| crystal | case | method | remark | transition-state energy referenced to the reactants at infinite separation [eV] | activation barrier relative to the adsorbed state [eV] |
|---|---|---|---|---|---|
| amorphous SiO₂ with 4.1 OH per 100 Å² of surface | reaction O-[C4H12NSi]* + HfCp2Cl2 → O-Hf(C5H5)2Cl* + [C4H12NSi]Cl (HfCp2Cl2 = dichlorobis(cyclopentadienyl)hafnium) at a full inhibitor layer of bis(dimethylamino)dimethylsilane (bound by SiMe2(NMe2)2 + H* → SiC4H12N* + C2H7N; 2.1 per nm²), 1.45 nm² supercell | HSE06-D3(BJ)//r2SCAN+rVV10 | not checked against measurements; a higher saddle may lie on the way; one patch of a glass that a learned potential made; the slab has a lower form | 2.35 | 3.31 |